Calculations on LiCa2NS in P4/mmm with DFT (LDA) yield an atomic volume of 17 Å3/atom. With DFT-r2SCAN, we obtain for monoclinic NaZrPO5 in #15 a mean distance between the sodium site and the 3 closest atoms of 2.338 Å. Calculations on wurtzite magnesium telluride with DFT-PBEsol yield a calculated minimum direct band gap of 2.386 eV. Measurements on MgTe (P63mc) find a band gap of 3.49 eV (β, wurtzite, direct). Calculations on Cs2SnS2O8 in R-3m with DFT-PBEsol yield an elastic Debye temperature θD of 214.1 K. Calculations on NaLaSe2 in P-3m1 with LMBJ yield a directionally averaged hole effective mass (harmonic mean) of 0.886 m_0. With MACE-MPA-0 (machine-learned potential), we obtain for CdSnSiO5 in C2/c a Voigt–Reuss–Hill shear modulus of 44.99 GPa, a polycrystalline Young's modulus (Hill) of 116.8 GPa, a Voigt-Reuss-Hill Poisson ratio ν_VRH of 0.298, a polycrystalline longitudinal elastic wave velocity vl of 5.321 km s⁻¹, a polycrystalline transverse sound velocity of 2.852 km s⁻¹ and an elastic Debye temperature θD of 406.1 K. With DFT-PBEsol, we obtain for monoclinic K2CoF2Br2 in #12 (-1% biaxial strain in the (001) plane) (remark: doubtful: the cell isn't fully relaxed) a lowest optical phonon frequency at Γ (imaginary shown as negative) of -46.24 cm^-1. With DFT-HSE06, we obtain for cubic Rb2NaBeF6 in #225 a lowest optical phonon frequency at Γ (imaginary shown as negative) of 97.82 cm^-1. Calculations on rock-salt InSe in Fm-3m (+0.75% biaxial strain in the (001) plane) with DFT-r2SCAN yield a lowest optical phonon frequency at Γ (imaginary shown as negative) of 81.21 cm^-1. With MVS, we obtain for rhombohedral ordered In0.5Al0.5P0.5Sb0.5 in #160 (-3.6% biaxial strain in the (0001) plane) (remark: doubtful: the gap is so narrow that the bands may be crossed or inverted) a calculated minimum direct band gap of 0.469 eV. With DFT-HSE06, we obtain for tetragonal MoPt2Co in #123 a calculated energy band gap of 0.0 eV. Calculations on orthorhombic YIn2AlN4 in #65 with DFT-r2SCAN yield a me* of 0.14 m_0. Calculations on rhombohedral ordered In0.5Al0.5N in #160 (+1.5% biaxial strain in the (10-10) plane) with DFT-r2SCAN yield an ε⊥ (normal to the (10-10) plane) of -1.105 %. Calculations on tetragonal NiCoS2 in #115 with r2SCAN+rVV10 yield a magnetic moment of 0.0 μB/atom. With HISS+SOC, we obtain for orthorhombic ordered SnPbS1.5Se0.5 in #47 an atomic volume of 26 Å3/atom. With DFT-HSE06, we obtain for trigonal BaLa2Se3 in #164 (+3.6% shear strain between [11-20] and [0001]) a lowest optical phonon frequency at Γ (imaginary shown as negative) of 65.14 cm^-1. With PET-OMAD-S (machine-learned potential), we obtain for tetragonal Ga7NP6 in #119 (remark: without LO-TO splitting) a top zone-centre optical mode of 465 cm^-1. With DFT-HSE06, we obtain for tetragonal ordered Cs1.5Rb0.5S in #115 (at 1 GPa) a calculated energy band gap of 2.9 eV. With DFT-r2SCAN, we obtain for tetragonal SrLa2AlN in #123 a product of resistivity and electron mean free path along the c direction of 34.93 10⁻¹⁶ Ω m². Calculations on tetragonal ordered SrScIn0.75Ga0.25 in #107 (+2% uniaxial strain along [110]) with DFT-HSE06 yield a lowest optical phonon frequency at Γ (imaginary shown as negative) of 59.41 cm^-1. With WC, we obtain for tetragonal V5Cr in #123 (on the lattice of Ta5Cr) (remark: doubtful) an electronic DOS in a window of about ±0.2 eV centered on the Fermi energy of 1.873 states/eV per atom, a spin polarization ratio near the Fermi energy of -21.94 % and a largest atomic spin magnetic moment of 2.587 μ_B. Calculations on orthorhombic ordered Sn0.5Si0.5O2 in #17 with MACE-MPA-0 (machine-learned potential) yield a ΔHf of -2.2 eV per atom. Calculations on tetragonal ordered Cd0.75Zn0.25Se in #115 with PET-MAD-S 1.6 (machine-learned potential) yield a ΔHf of -0.8 eV per atom. Calculations on VRu2Zn in P4/mmm (-1% uniaxial strain along [110]) with HSE03 yield a lowest optical phonon frequency at Γ (imaginary shown as negative) of 92.64 cm^-1.